| formula | case | method | remark | result |
|---|---|---|---|---|
| reaction ScCp2Cl* + SiH3* → ScCp2* + SiH3Cl* on Sc/Si-terminated ScSi(010) (axes c < a < b) | - | RPBE//rev-vdW-DF2 | this method puts whole depositions too far uphill | reaction energy (each species adsorbed separately) 1.41 eV |
| bond-switching model of amorphous SiO2 at normal density | reaction Si-O + HBr → Si-Br + H-O of one molecule with one Si-O bond, for cleavage of one 1.64 Å bond selected for a low transition-state energy, where the attacked Si has 4 O neighbors and the departing O has 2 Si neighbors, with an Si–O–Si angle of 113° | r2SCAN on r2SCAN+rVV10 geometries | the same calculation in r2SCAN+rVV10 missed its lab check on reaction energies; the glass is a bond-switching model | reaction energy (from the free gas and the empty glass, negative if favourable) 0.80 eV |
| the reaction CH2* → CH* + H* on Al-terminated Ni2Al3(10-11) | - | RPBE//rev-vdW-DF2 | not checked against measurements | reaction energy (each species adsorbed separately) -0.43 eV |
| Si2N2O with an amorphous structure | reaction Si-N + HCl → Si-Cl + H-N of one molecule with one Si-N bond, lowest among the bonds of this kind examined | rev-vdW-DF2 on r2SCAN+rVV10 geometries | the same calculation in r2SCAN+rVV10 missed its lab check on reaction energies; a learned potential made the glass | reaction energy (from the free gas and the empty glass, negative if favourable) -1.03 eV |
| reaction MoO(acac)2* → Mo(acac)2* + O* on Mo(111) | acac: acetylacetonate | RPBE//rev-vdW-DF2 | this method puts whole depositions too far uphill | reaction energy (each species adsorbed separately) 0.02 eV |
| O2_ads → 2 O_ads on WSi2(112) (tetragonal, Si-terminated, O precoverage 12.9 nm⁻²) | supercell area of 1.24 nm² | r2SCAN+rVV10//rev-vdW-DF2 | not checked against measurements; the surface itself rearranges; the layer rearranges into a higher form than its reference, and a lower one may exist; it may split as it lands; may include a further rebuilding of the surface | reaction energy (each species adsorbed separately) -4.46 eV |
| splitting of an adsorbed C2H6 molecule into 2 CH3 adspecies on Ir(100) | - | r2SCAN+rVV10//rev-vdW-DF2 | not checked against measurements | reaction energy (each species adsorbed separately) -0.47 eV |
| SiH2I2* → SiHI2* + H* on Si-terminated Mo3Si(110) with 8.9 Si/nm² preadsorbed | supercell area of 1.35 nm² | r2SCAN+rVV10//rev-vdW-DF2 | not checked against measurements; an adsorbed state may be short-lived | reaction energy (each species adsorbed separately) -0.99 eV |
| uncovered (0001) surface of beta-phase Si3N4 | etch step PF3(g) → F (on 1 Si) + PF2 (on 1 N and 1 Si) (PF3 breaking its P-F bond), cell area 1.50 nm² | HSE06-D3(BJ)//r2SCAN+rVV10 | not checked against measurements; the surface is metastable, as it has a lower form | reaction energy (from the separated reactants to the product) -4.77 eV |
| reaction RuCl* → Ru* + Cl* on Ru/Si-terminated CsCl-type RuSi(110) precovered with 14.4 Si per nm² | supercell area of 0.97 nm² | RPBE//rev-vdW-DF2 | this method puts whole depositions too far uphill; an adsorbed state may be short-lived; the surface itself rearranges | reaction energy (each species adsorbed separately) -0.41 eV |
| unpassivated Co(0001) surface | reaction WCl4* → WCl3* + Cl* (further dissociation; following WCl5 → WCl4* + Cl*; the grafted W is bonded to four Co of the surface), 0.84 nm² supercell | r2SCAN+rVV10 | not checked against measurements | reaction energy -0.10 eV; reaction energy (to the product, at the best site found) -0.21 eV |
| (2×1)-reconstructed Si(001) slab with the remaining surface sites capped by H atoms | reaction F* + H* → HF(g) (recombinative desorption) at facing atoms of two dimer rows (Ge-F and Ge-H), cell area 2.36 nm² | HSE06-D3(BJ)//r2SCAN+rVV10 with a ωB97M-V cluster correction | not checked against measurements; a state with two lone dangling bonds may have a lower, spin-polarized form | reaction energy (to the adsorbed products, before desorption) 2.02 eV |
| fluorinated monoclinic ZrO2(-111) surface at a F coverage of 18.0 nm⁻² | ligand transfer F* + AlCl(CH3)2 → Cl* + AlF(CH3)2, which hands Cl to a top Zr atom (originally bonded to 5 F and 3 O; already with 1 Cl in place of as many F), 1.33 nm² supercell | rev-vdW-DF2//r2SCAN+rVV10 | not checked against measurements; the ligand ends on another atom; the starting surface has a lower form; the surface is metastable, as it has a lower form | reaction energy (from the most strongly bound state found to the separated products) 1.62 eV |
| the reaction OCFO* → CO2* + F* on Cu(111) | - | RPBE//rev-vdW-DF2 | not checked against measurements | reaction energy (each species adsorbed separately) -0.41 eV |
| reaction Ni(EtCp)* → Ni(cyclo[C(CHCH3)CHCHCHCH])* + H* on Ni/Si-terminated NiSi(010) (axes b < a < c) | - | r2SCAN+rVV10//rev-vdW-DF2 | this method puts whole depositions too far uphill; a bond is so stretched that an adsorbate may be little more than its pieces | reaction energy (each species adsorbed separately) -0.63 eV |
| F–H bond scission in adsorbed HF on Rh(111) with a F precoverage of 11.9 × 10^14 cm⁻² | supercell area of 1.01 nm² | optB88-vdW//rev-vdW-DF2 | not checked against measurements; an adsorbed state may be short-lived | reaction energy (each species adsorbed separately) 2.38 eV |
| adsorbed CH3CH2OH → adsorbed CH2CH2OH + adsorbed H on Ru(0001) bearing 1.9 adsorbed chd per nm² | 1.59 nm² cell, chd: 1,3-cyclohexadiene | rev-vdW-DF2 | not checked against measurements | reaction energy (each species adsorbed separately) -0.13 eV |
| Nb2O5 with an amorphous structure | reaction Nb-O + HBr → Nb-Br + H-O of one molecule with one Nb-O bond, attack at the Nb of one NbO5 unit, 1.91 Å bond taken as typical, leaving O shared by 2 Nb with a bridging angle of 151° | r2SCAN on r2SCAN+rVV10 geometries | the same calculation in r2SCAN+rVV10 missed its lab check on reaction energies; a learned potential made the glass; other bonds change too; the search is unsure in glasses with a metal; the molecule splits at another bond first; the attacked bond doesn't fully break | reaction energy (from the free gas and the empty glass, negative if favourable) 0.32 eV |
| cleavage of chlorine from surface-bound SiClCH3, with SiCH3 and Cl both staying adsorbed, on Mo5Si3(110) terminated by silicon | - | RPBE//rev-vdW-DF2 | not checked against measurements | reaction energy (each species adsorbed separately) -0.27 eV |
| amorphous SiOₓ with x = 1.5 (modelled as Si44O66) | reaction Si-O + NH3 → Si-NH2 + H-O of one molecule with one Si-O bond, mean over 3 typical bonds | rev-vdW-DF2 on r2SCAN+rVV10 geometries | the same calculation in r2SCAN+rVV10 missed its lab check on reaction energies; the glass is a bond-switching model | reaction energy (from the free gas and the empty glass, negative if favourable) 1.05 eV |
| SiClN(CH3)2* → N(CH3)2* + SiCl* on the Mo/Si-terminated tetragonal MoSi2(110) surface | - | optB88-vdW//rev-vdW-DF2 | not checked against measurements | reaction energy (each species adsorbed separately) 0.38 eV |
| the reaction SiBr2I* → SiBr2* + I* on Si-terminated HfSi(210) (axes b < c < a) | - | RPBE//rev-vdW-DF2 | not checked against measurements | reaction energy (each species adsorbed separately) -0.25 eV |
| AlN (10-10) surface, otherwise clean | reaction H2O(g) + C2H5* → OH* + C2H6(g) (exchange with a surface group; the molecule's H atom bonds to the surface group's C atom, and the rest of the molecule stays on the surface) at a surface Al atom, neighbouring N site occupied by H, cell area 1.23 nm² | HSE06-D3(BJ)//r2SCAN+rVV10 | not checked against measurements | reaction energy (from the separated reactants to the separated products) -1.07 eV |
| amorphous TiSi2O6 | reaction Ti-O + NH3 → Ti-NH2 + H-O of one molecule with one Ti-O bond, at one 1.79 Å bond picked as typical, with the attacked Ti bonded to 5 O, and the leaving O to 2 Ti at an angle of 120° to the bond | r2SCAN on r2SCAN+rVV10 geometries | the same calculation in r2SCAN+rVV10 missed its lab check on reaction energies; a learned potential made the glass; other bonds change too; the search is unsure in glasses with a metal; the attacked bond doesn't fully break | reaction energy (from the free gas and the empty glass, negative if favourable) 0.66 eV |
| splitting of surface-bound Co(CH2CHCH2)(CO)3 into surface-bound Co(CH2CHCH)(CO)3 and H on the Co/Si-terminated (100) face of CoSi already carrying 3.8 CO adsorbates per square nanometer | supercell area of 1.56 nm² | RPBE//rev-vdW-DF2 | this method puts whole depositions too far uphill | reaction energy (each species adsorbed separately) -0.33 eV |
| step in which adsorbed PtF6 and adsorbed Si react to give adsorbed PtF5 and adsorbed SiF on Pt(111) | - | rev-vdW-DF2 | this method puts whole depositions too far uphill | reaction energy (each species adsorbed separately) -2.73 eV |
| hydroxylated α-Al2O3(0001) surface (15.3 bridging OH nm⁻²) | reaction O-AlBr2* + H2O → O-AlBr(OH)* + HBr (co-reactant's ligand exchange; following O-H* + AlBr3 → O-AlBr2* + HBr; the grafted Al is bonded to one O and two OH of the surface), 1.37 nm² supercell | rev-vdW-DF2//r2SCAN+rVV10 | not checked against measurements; other bonds change too | reaction energy (from the separated reactants to the separated products) 0.19 eV; reaction energy (from the separated reactants to the adsorbed products, before desorption) -0.45 eV; desorption energy of the gaseous product 0.64 eV |
| 2×1-reconstructed diamond(001) surface, otherwise fully H-terminated | reaction NH2* → NH* + H* (decomposition of an adsorbed fragment; the group's H moves to a surface C atom that is bonded to its site) at the two atoms of one dimer (C-NH2 and bare C), 1.01 nm² supercell | r2SCAN+rVV10 | not checked against measurements | reaction energy -0.31 eV |
| SiBCN glass (H atomic fraction 8%, model stoichiometry Si28B24N54C8H10) | reaction B-N + HBr → B-Br + H-N of one molecule with one B-N bond, one bond picked for low ETS, r = 1.46 Å, attacked B coordination: 2 N + 1 C, leaving N coordination: 1 B + 2 Si at 109°/114° to the bond | r2SCAN on r2SCAN+rVV10 geometries | the same calculation in r2SCAN+rVV10 missed its lab check on reaction energies; the glass is a bond-switching model; this glass's gap and easiest reactions may be those of defects; the molecule falls apart with no barrier; the attacked bond doesn't fully break | reaction energy (from the free gas and the empty glass, negative if favourable) -0.82 eV |
| dissociation of adsorbed SiHI3 into adsorbed SiHI2 and I on Si/Ti-terminated C54 TiSi2(131) (a < b < c setting) | - | optB88-vdW//rev-vdW-DF2 | not checked against measurements | reaction energy (each species adsorbed separately) -1.02 eV |
| surface reaction AlCl2* → AlCl* + Cl* on aluminum-terminated D023-ZrAl3(110) | - | r2SCAN+rVV10//rev-vdW-DF2 | this method puts whole depositions too far uphill | reaction energy (each species adsorbed separately) 0.02 eV |
| rutile TiO2(110) after chlorination to a terminal Cl density of 2.6/nm² and a bridging Cl density of 2.6/nm² | etch step *TiCl2 + HF(g) → *TiCl2-F + H (on 1 O), where F is shared with Ti (HF splitting its H-F bond), initial bond lengths of one Ti at the site: Ti–O 1.83, 1.84, 1.96, 2.01 Å and Ti–Cl 2.47, 2.50 Å, 1.15 nm² cell | HSE06-D3(BJ)//r2SCAN+rVV10 | not checked against measurements; includes the strain of a crowded layer; other bonds change too; sensitive to the slab's thickness; the product isn't quite the equation's | reaction energy (from the separated reactants to the product) -0.75 eV |